Calculated properties

formula; case; theory; remark; result
gaseous Mn(allyl)2; name: bis(allyl)manganese; B2GP-PLYP-D3(BJ)//ωB97X-D3(BJ); "a ground state's spin is unsure; spin-contaminated"; electronic energy of the sextet relative to the quartet 0.16 eV
gaseous MoF(NH2)⁻; quartet, anion of: amidofluoromolybdenum; PBE0-D3(BJ)//ωB97X-D3(BJ); a ground state's spin is unsure; electronic energy of the sextet relative to the quartet -0.04 eV
gaseous FeI2(CO)⁺; quartet, rearranged, cation of: carbonyldiiodoiron; ωB97M-V//ωB97X-D3(BJ); spin-contaminated; electronic energy of the sextet relative to the quartet 0.16 eV
gaseous NbF⁻; quartet, anion of: niobium monofluoride; B2GP-PLYP-D3(BJ)//ωB97X-D3(BJ); a ground state's spin is unsure; electronic energy of the sextet relative to the quartet 0.29 eV
gaseous CoOF2; name: difluorooxocobalt; r²SCAN-D4//ωB97X-D3(BJ); -; electronic energy of the sextet relative to the quartet 0.64 eV
gaseous RuS⁻; quartet, anion of: ruthenium monosulfide; B2GP-PLYP-D3(BJ)//ωB97X-D3(BJ); spin-contaminated; electronic energy of the sextet relative to the quartet 0.41 eV
gaseous Mo(NtBu)⁻; quartet, anion of: (tert-butylimido)molybdenum; ωB97M-V//ωB97X-D3(BJ); -; electronic energy of the sextet relative to the quartet 0.36 eV
gaseous RuCl3Br⁻; quartet, anion of: bromotrichlororuthenium; B2GP-PLYP-D3(BJ)//ωB97X-D3(BJ); -; "electronic energy of the sextet relative to the quartet 0.15 eV; electronic energy of the doublet relative to the quartet 0.41 eV"
gaseous Fe(acac)2⁻; quartet, anion of: bis(acetylacetonato)iron; r²SCAN-D4//ωB97X-D3(BJ); -; electronic energy of the sextet relative to the quartet 0.15 eV
gaseous RuFCl3⁻; quartet, anion of: trichlorofluororuthenium; r²SCAN-D4//ωB97X-D3(BJ); -; electronic energy of the sextet relative to the quartet 0.41 eV
gaseous OsF; name: osmium monofluoride; ωB97M-V//ωB97X-D3(BJ); -; electronic energy of the sextet relative to the quartet 0.22 eV